Computed values

Formula	Space group	Case	Method	Remark	Result
ordered Mg$_{0.5}$Cd$_{0.5}$S$_{0.5}$Se$_{0.5}$	No. 156	Sb$_{\mathrm{S}}$ (site 3 of 3), 1 out of 9	optB88-vdW	-	calculated HOMO-LUMO gap 0.000 eV
Bi$_{2}$Sb$_{2}$Te$_{3}$	No. 166	neutral v$_{\mathrm{Sb}}$, cell size N$_{atoms}$ = 28	HSE06	-	calculated HOMO-LUMO gap 0.000 eV
Nb$_{2}$O$_{5}$ (niobium(V) oxide)	No. 2	Sn$_{\mathrm{Nb}}$, 1 out of 8	r2SCAN+D3(BJ)	-	calculated HOMO-LUMO gap 1.042 eV
Ti$_{4}$SnTe$_{8}$	No. 166	-	PBEsol	-	calculated HOMO-LUMO gap 0.000 eV
HfPdSi	No. 62	W$_{\mathrm{Hf}}$, x_W = 25%	vdW-DF2	-	calculated HOMO-LUMO gap 0.000 eV
Ba$_{5}$Sr$_{2}$Au$_{2}$	No. 164	neutral O$_{\mathrm{i}}$, cell size N$_{atoms}$ = 36	HSE06	doubtful: the moment doesn't fit the electron count, so bands are partly filled on this k-mesh	calculated HOMO-LUMO gap 0.000 eV; total magnetization of the cell 1 μ_B; maximum spin magnetic moment on a single atom 0.102 μ_B
Ga$_{7}$As$_{5}$Sb$_{2}$	No. 8	S$_{\mathrm{Sb}}$ (site 1 of 2), 1 out of 6	LDA	-	calculated HOMO-LUMO gap 0.000 eV
Y$_{7}$FeI$_{12}$	No. 148	Zr$_{\mathrm{Y}}$ (6-fold site), 1 out of 14	PBEsol	doubtful: the moment doesn't fit the electron count, so bands are partly filled on this k-mesh	calculated HOMO-LUMO gap 0.000 eV
Hg₃SSeTe	Imm2	Cl substitutional on S (Cl_S), sublattice concentration 1/5	r2SCAN+D3(BJ)-ATM	-	calculated HOMO-LUMO gap 0.000 eV
chalcopyrite CuGaTe2	I-42d	Ge substituting for Ga, 25% Ge	r2SCAN	-	calculated HOMO-LUMO gap 0.000 eV
Cu3N	Pm-3m	V substituting for Cu, 1 in 24	HSE06	doubtful: the moment doesn't fit the electron count, so bands are partly filled on this k-mesh	calculated HOMO-LUMO gap 0.000 eV; total magnetization of the cell 2.5 μ_B; maximum spin magnetic moment on a single atom 2.102 μ_B
In6P2AsSb3	Pmm2	neutral In vacancy (site 2 of 6), 24-atom cell	PBEsol	-	calculated HOMO-LUMO gap 0.000 eV
Ca7CuPt2O12	C2	H substituting for O (site 3 of 6), 1 in 24	HSE06	-	calculated HOMO-LUMO gap 2.224 eV; total magnetization of the cell 1 μ_B; maximum spin magnetic moment on a single atom 0.705 μ_B
Ag$_{2}$SnTe$_{3}$	No. 9	neutral v$_{\mathrm{Sn}}$, cell size N$_{atoms}$ = 36	HSE06	doubtful: a missing or small moment may come from starting with too little spin, or none	calculated HOMO-LUMO gap 0.000 eV
ordered Cd$_{0.75}$Hg$_{0.25}$Se$_{0.5}$Te$_{0.5}$	No. 38	As$_{\mathrm{Te}}$, 1 out of 8	LDA	-	calculated HOMO-LUMO gap 0.000 eV
Sn$_{3}$Ge$_{2}$Si$_{2}$	No. 1	Al$_{\mathrm{Si}}$ (next to 3 Ge and 1 Si), 1 out of 8	GAM	-	calculated HOMO-LUMO gap 0.000 eV
Cs$_{5}$Nb$_{2}$S$_{4}$Br$_{9}$	No. 71	neutral Nb$_{\mathrm{i}}$, cell size N$_{atoms}$ = 40	r2SCAN	-	calculated HOMO-LUMO gap 0.643 eV
PbPdF$_{4}$	No. 140	neutral v$_{\mathrm{Pd}}$, cell size N$_{atoms}$ = 24	MVS	-	calculated HOMO-LUMO gap 0.608 eV
chalcopyrite AgInSe2	I-42d	-	LDA	doubtful: the k-points may have missed a band edge, or a crossing of bands	calculated HOMO-LUMO gap 0.172 eV
Bi3O5	P-1	Sn substituting for Bi (site 1 of 4), 1 in 12	M06-SX	-	calculated HOMO-LUMO gap 1.254 eV; total magnetization of the cell 1 μ_B; maximum spin magnetic moment on a single atom 0.190 μ_B
RuAl$_{2}$	No. 70	Y$_{\mathrm{Ru}}$, 1 out of 8	TASK	-	calculated HOMO-LUMO gap 0.000 eV
TiSn$_{2}$Pt$_{2}$Se$_{10}$	No. 156	In$_{\mathrm{Pt}}$ (site 1 of 2), 1 out of 6	rVV10	-	calculated HOMO-LUMO gap 0.000 eV
kesterite Cu2ZnSnSe4	I-4	Pt substituting for Sn, 1 in 5	HSE06	doubtful: the run may have ended in a false, metastable or unconverged electronic or spin state	calculated HOMO-LUMO gap 0.000 eV
ordered Hf$_{0.5}$Ti$_{0.5}$NiSi	No. 160	neutral v$_{\mathrm{Ni}}$ (next to 3 Hf, 4 Si and 1 Ti), cell size N$_{atoms}$ = 24	TPSS	-	calculated HOMO-LUMO gap 0.159 eV
ZnGaBi	No. 216	neutral v$_{\mathrm{Ga}}$, cell size N$_{atoms}$ = 24	PBEsol	-	calculated HOMO-LUMO gap 0.000 eV
CsO$_{3}$Br	No. 160	S$_{\mathrm{Br}}$, 1 out of 9	PBEsol	-	calculated HOMO-LUMO gap 1.105 eV
beta-molybdenum disilicide	No. 180	Sn$_{\mathrm{Si}}$, x_Sn = 2.78%	r2SCAN+SOC	-	calculated HOMO-LUMO gap 0.111 eV
α-arsenic tritelluride	-	vanadium at the tellurium position (site 1 of 3), x_V = 5.56%	BEEF-vdW	-	calculated HOMO-LUMO gap 0.000 eV
Cu2HgSnTe4	I-42m	Bi substituting for Hg, 1 in 4	HSE06	-	calculated HOMO-LUMO gap 0.000 eV
Mg2Cd3S3Se2	Cm	N substituting for S (next to 1 Cd and 3 Mg), 1 in 9	DD-r2SCANH	-	calculated HOMO-LUMO gap 0.000 eV
NaAgF$_{4}$	No. 69	-	RS-DDH	-	calculated HOMO-LUMO gap 4.974 eV
LaBi$_{2}$AlO$_{6}$	No. 146	neutral v$_{\mathrm{O}}$ (3-fold site), cell size N$_{atoms}$ = 30	B3LYP	-	calculated HOMO-LUMO gap 1.599 eV